Calculated properties

Calculations on CaLaPd (Cmcm) with DFT-PBEsol yield a ΔHf of -0.5 eV/atom.